| Crystal | Symmetry | System | observed | Method | Remark | Result |
|---|---|---|---|---|---|---|
| Pb3BiSb5Te12 | - | isolated sheet | - | PBEsol | - | calculated band gap 0.77 eV |
| chalcopyrite CuGaSe2 | I-42d | (110) surface, 6.0 Å film | - | PET-MAD-S 1.6+D3(BJ) (machine-learned potential) | - | surface energy 0.58 J/m2 |
| orthorhombic Mo2C(010) surface | - | 6.1 Å film | - | PBE | - | mean distance to the nearest neighbour 2.075 Å; distance between the film's outermost nuclei 4.638 Å; shortest distance between two atoms 2.038 Å |
| TaSiC2 | P63mc | neutral Si-on-C antisite (4-fold site), 32-atom cell, from the pure elements | - | PBEsol | - | formation energy 2.65 eV |
| Hf4Zr2Se11S | - | isolated sheet | - | PBEsol | - | ionization potential 5.54 eV |
| ordered NiGe0.5Si0.5(010) surface | #11 | 6.8 Å film | - | PBE | - | mean distance to the nearest neighbour 2.286 Å; distance between the film's outermost nuclei 5.295 Å; shortest distance between two atoms 2.252 Å |
| SnGeO4 | Cmmm | (010) surface, 6.6 Å film | - | PW91 | - | electron affinity 6.42 eV |
| PdSe2(100) surface | #205 | 9.3 Å film | - | PBE | - | density of states within about 0.2 eV of the Fermi level 0.408 states/eV per atom |
| TiIrO4 | #65 | - | - | PET-OMAD-S (machine-learned potential) | - | volume 10.5 Å³/atom |
| ZrO2 | #62 | neutral He at an interstitial site (He(i)), 24-atom cell | ZrO2 (phase not stated): band gap = 5.8 eV (gate oxide) | r²SCAN | - | calculated widest gap near the Fermi level 4.877 eV; calculated gap between filled and empty levels 4.877 eV |
| Ge | - | - | bulk modulus = 77 GPa (experimental reference value) | PBE | - | bulk modulus 54 GPa |
| TaNbCN(100) surface | #25 | 7.8 Å film | - | LDA | - | density of states within about 0.2 eV of the Fermi level 0.490 states/eV per atom |
| ordered VMo4Ge1.5Si1.5 | #5 | - | - | PBE | - | volume 14.5 Å³/atom |
| CSi3 | #156 | - | - | PBEsol | - | volume 14.5 Å³/atom |
| Ge2CSi3N8 | #6 | - | - | PBE+D2 | doubtful: it includes the strain energy of another functional's geometry | formation energy -0.46 eV/atom |
| 2H delafossite AgCoO2(11-20) surface | - | 7.2 Å film | - | r²SCAN | doubtful: it includes the strain energy of another functional's geometry | surface energy 1.68 J/m2 |
| antifluorite Mg2Si(110) surface | - | 11.2 Å film | - | r²SCAN | - | electron affinity 3.48 eV |
| IrNiCuAl3 | #99 | - | - | PBE | - | lattice constant a 2.978 Å; lattice constant c 8.835 Å; density 8.381 g/cm³; mean distance to the nearest neighbour 2.553 Å; shortest distance between two atoms 2.514 Å |
| CoNiCu(100) surface | #12 | 6.1 Å film | - | PBEsol | - | magnetic moment 0.78 μB/atom |
| scheelite-type YVO4(001) surface | - | 5.6 Å film | bulk YVO4 (I41/amd): band gap = 3.8 eV | PBEsol | - | calculated smallest direct gap 3.192 eV |
| KY2AgO4(010) surface | #12 | 8.6 Å film | - | PBEsol | - | surface energy 1.06 J/m2 |
| BaMnO3 | Pm-3m | neutral O interstitial, 40-atom cell | - | r²SCAN0 | - | calculated widest gap near the Fermi level 2.421 eV; calculated gap between filled and empty levels 2.421 eV; net spin moment of the cell 0.000 μB; largest spin moment on one atom 2.599 μB |
| NiFe | P-6m2 | (11-20) surface, 7.4 Å film | - | PBEsol | - | magnetic moment 1.66 μB/atom |
| WMoC(11-20) surface | #160 | 4.5 Å film | - | PBE | - | mean distance to the nearest neighbour 2.022 Å; distance between the film's outermost nuclei 3.172 Å; shortest distance between two atoms 1.952 Å |
| ordered Zr0.5Ti0.5N | #123 | neutral O at an interstitial site (O(i)), 32-atom cell, from the pure elements | - | MACE-MPA-0 (machine-learned potential) | - | formation energy -0.53 eV |
| Fe4Co(10-11) surface | #166 | 4.2 Å film | - | PBE | doubtful | work function 4.85 eV |
| Ga5AsSb4 | I-4m2 | (100) surface, 4.3 Å film | - | revPBE | - | electron affinity 3.77 eV |
| Ta2GaC MAX phase | P63/mmc | (11-20) surface, 6.2 Å film | - | PBEsol | - | work function 3.87 eV |
| ordered In0.5Al0.125Ga0.375P | #156 | - | - | RPBE | - | hole mass (harmonic mean over directions) 0.275 m_e |
| ordered Sc0.25Al0.5In0.25N | #47 | - | - | LDA | - | shear modulus (Hill average) 155.7 GPa; Young's modulus (Hill average) 381.9 GPa; highest zone-centre vibration of the computed cell 730.0 cm⁻¹; Poisson's ratio (Hill average) 0.227; longitudinal speed of sound in a polycrystal 8.899 km/s; transverse speed of sound in a polycrystal 5.290 km/s |
| PtPdSe2S2 | - | isolated sheet | - | r²SCAN | - | lattice constant a 5.563 Å; lattice constant b 5.696 Å; mean distance to the nearest neighbour 2.283 Å; height between the outermost atoms 1.394 Å; mean distance from S to its 3 nearest neighbours 2.303 Å |
| Ti2AlCu | #123 | neutral H at an interstitial site (H(i)), 32-atom cell, from the pure elements | - | PBEsol | - | formation energy -0.42 eV |